Crystal	Symmetry	Case	Functional	Remark	Result
a-HfO$_{2}$ (6.7 OH/nm²)	-	reaction O-[C5H13O2Si]* + Hf(NEtMe)4 → O-Hf(NEtMe)3* + [C5H13O2Si]NEtMe* (Hf(NEtMe)4 = tetrakis(ethylmethylamido)hafnium) at a full inhibitor layer of trimethoxy(propyl)silane (bound by Si(nPr)(OMe)3 + H* → SiC5H13O2* + CH4O; 2.5 per nm²), less one molecule per cell,, supercell area 1.19 nm², p$_{gas}$ = 10 Pa	transition-state theory on HSE06-D3(BJ)//r2SCAN+rVV10	not checked against measurements; a by-product's leaving isn't counted; an unconfirmed saddle; crowded by its periodic images; one patch of a glass that a learned potential made; other bonds change too; the product can fall back, so it assumes a further step that takes 1 s; with estimated vibrations	log10 of the site-normalised net rate (s⁻¹) at 150 °C, parallel reactions not considered -17.5; log10 of the site-normalised net rate (s⁻¹) at 250 °C, parallel reactions not considered -17.7; log10 of the site-normalised net rate (s⁻¹) at 350 °C, parallel reactions not considered -18.1
H-covered Si(001)-2×1	-	reaction GeH2(g) + H* → GeH3* (insertion in a surface bond) at a surface Ge atom next to Ge, 2.36 nm² supercell	HSE06-D3(BJ)//r2SCAN+rVV10	not checked against measurements	adsorption energy before reaction, E(adsorbed) − E(separated) -1.14 eV; reaction energy relative to the separated reactants -2.43 eV
beta-silicon nitride	P6$_{3}$/m, #176	germanium substituting for nitrogen, defect charge +3, N site with CN = 3, host d(N–Si) = 1.73–1.74 Å	DFT (r2SCAN)	such values missed their lab check	N 1s binding-energy shift from the defect-free crystal in the initial-state approximation (average of 2 atoms 2.4 Å from the defect center) 2.86 eV; N 1s binding-energy shift from the defect-free crystal in the initial-state approximation (average of 2 atoms 2.7 Å from the defect center) 1.61 eV; N 1s binding-energy shift from the defect-free crystal in the initial-state approximation (average of 2 atoms 3.0 Å from the defect center) 1.51 eV; defect-induced change in the 1s binding energy of one nitrogen atom 3.2 Å from the center of the defect (initial-state model, relative to the perfect crystal) 2.22 eV; defect-induced change in the 1s binding energy of one nitrogen atom 3.3 Å from the center of the defect (initial-state model, relative to the perfect crystal) 1.84 eV; defect-induced change in the 1s binding energy of one nitrogen atom 3.5 Å from the center of the defect (initial-state model, relative to the perfect crystal) 1.29 eV
reaction Ni(CH2CHCH2)(Cp)* → Ni(CH2CHCH2)* + (Cp)* on Ni/Si-terminated NiSi(111) precovered with 13.0 Si per nm²	-	supercell area of 1.16 nm²	rev-vdW-DF2	this method missed its lab check on clean surfaces' barriers; the clean surface was searched harder than the layer; DFT didn't follow the whole path; it binds differently on the clean surface; the clean surface's value is doubtful	transition-state energy relative to that on the clean surface, both referenced to the gas phase 1.68 eV
pristine (11$\bar{2}$0) facet of AlN	-	neutral Si atom on Al's site, cell area 1.07 nm²	r2SCAN+rVV10	includes a rearrangement of the surface; its k-points omit Γ, so the gap may be too wide; the reference has a trapped carrier, so it depends on that one's depth	highest occupied level of the slab (with Si in the fourth atomic layer, relative to vacuum) -3.27 eV; lowest unoccupied level of the slab (with Si in the fourth atomic layer, relative to vacuum) -2.50 eV
oxygen vacancy near the a-Al$_{2}$O$_{3}$/a-SiO$_{2}$ interface	-	site in the amorphous Al$_{2}$O$_{3}$ film, 2.1 Å off interface 1, CN = 3 (Al)	TASK	one site in one model; an unsure charge correction; a lower structure may be missing; the same calculation in HSE06 missed its lab check	effective Hubbard correlation energy U of the defect at charge +1 -0.84 eV
bare Ru(0001)	-	Cl atom (bonded to 3 Ru of the surface) of reacted HfCp2Cl2 (split into C10H10ClHf (on Ru) and Cl (on Ru)), coverage 0.99 per nm²	r2SCAN on r2SCAN+rVV10 geometries	other products may be lower	Cl Bader charge (ground state) -0.53 e; Bader atomic charge q(Cl) in the core-hole final state, hole charge counted -0.06 e; number of electrons gained by the adsorbate on core-hole formation from Bader analysis, which overestimates the charge transfer 0.61
gaseous La(OMe)3	-	name: trimethoxolanthanum	ωB97M-V without VV10//ωB97X-D3(BJ)	not checked against measurements	mean electronic polarisability at zero frequency 14.7 Å³
InGaZnO$_{4}$ (IGZO)	P2/m, #10	oxygen–zinc divacancy, ordered cations, at the O site with nearest neighbours 2 Ga + 2 Zn (d$_{avg}$ = 1.99 Å), spin moment 1 μB in the +1 charge state and 0 μB in the 0 charge state	DD-r2SCAN	one charge is never the lowest (negative U); such values missed their lab check	vertical emission energy for recombination of a conduction band electron with the defect in charge state +1 1.66 eV; optical ionization energy (vertical) for electron detrapping from charge 0 3.88 eV; vertical luminescence energy for valence-band hole capture, initial defect charge 0 0.20 eV; vertical optical ionization energy, hole to the valence band, initial charge state +1 2.42 eV
t-ZrO$_{2}$ (110) slab in vacuum (P42/nmc, 6 cation layers)	-	both surfaces with 1 × (2 F in place of one O) per 26 Å² cell each, indexed to a 3.6 Å × 3.6 Å × 5.2 Å cell	r2SCAN+rVV10	the same calculation in HSE06 missed its lab check; it may have no barrier to the lower form; only metastable; the k-mesh can miss a band edge	ionization energy (IE) from the bulk VBM to the higher of the two faces' vacuum levels 8.53 eV; bulk-referenced IP of the surface with the lower vacuum energy 8.48 eV
amorphous TiO2 with 4.1 OH per nm²	-	HfCl4 adsorbed on a full inhibitor layer of 3-hexyne (bound by hexyne + H* → C6H11*; 2.7 per nm²), less one molecule per cell,, 1.46 nm² cell	HSE06-D3(BJ)//r2SCAN+rVV10	not checked against measurements; one patch of a glass that a learned potential made	molecular adsorption energy (negative if bound) -2.42 eV
an O vacancy near the interface of HfO2 on GaN(0001)	-	2.5 Å into the amorphous HfO2 from interface 1, the Ga face, (0001), of GaN against HfO2, at a site bonded to 3 Hf	HISS	one site in one model; a metastable level in HSE06; the defect moves or rebonds away from this site; the same calculation in HSE06 missed its lab check	(+1/0) charge transition level above the VBM of GaN 3.37 eV
Si$_{42}$C$_{10}$O$_{64}$ model of amorphous silicon oxycarbide containing 9 at.% carbon and no hydrogen	-	reaction Si-C + HF → Si-F + H-C of one molecule with one Si-C bond, attack at Si with 2 O and 2 C nearest neighbors, breaking a typical 1.89 Å bond to C, which has 4 Si neighbors and bond angles of 84°, 103° and 112° with that bond	r2SCAN+rVV10	barely checked against measurements; the glass is a bond-switching model; probably about 0.2 eV too low, to judge by coupled cluster on molecules	ΔE‡ (relative to the separated gas molecule and glass) 2.10 eV; E$_{a}$ (from the molecule's lowest state next to the bond) 2.04 eV
α-germanium telluride	R3m, #160	cadmium substituting for germanium, each chemical potential set to the energy per atom of the pure element	rev-vdW-DF2 with HSE06 band edges	not checked against measurements	midgap formation energy -0.19 eV; energetically most favorable charge state, Fermi level halfway between VBM and CBM 0.00 e
loss of one I atom from adsorbed SiICH2CHCH2 to the surface, forming SiCH2CHCH2* and I*, on Si-terminated NiSi2(111)	-	-	rev-vdW-DF2	-	breaking Si-I bond distance at the TS 3.06 Å; rigid-slab imaginary frequency at the first-order saddle point, given as a positive number 52 cm⁻¹; net adsorbate charge at the transition state from Bader analysis -1.16 e; ZPE difference between transition state and initial state -0.01 eV
gaseous CF4	-	10 Pa in a N$_{2}$ background of 100 Pa	unimolecular rate theory on ωB97M-V//PBE0-D3(BJ)	this method missed its lab check on main-group rates	log10 of an upper bound on the total one-step unimolecular decomposition rate in s⁻¹ at 100 °C -59.5; log10 of an upper bound on the total one-step unimolecular decomposition rate in s⁻¹ at 200 °C -43.7; log10 of an upper bound on the total one-step unimolecular decomposition rate in s⁻¹ at 300 °C -33.5; log10 of an upper bound on the total one-step unimolecular decomposition rate in s⁻¹ at 400 °C -26.4